NiAl5 in C2/m, +4.5% biaxial strain in the (001) plane; PET-OMat-S (machine-learned potential); volume per atom: 15.4 Å3/atom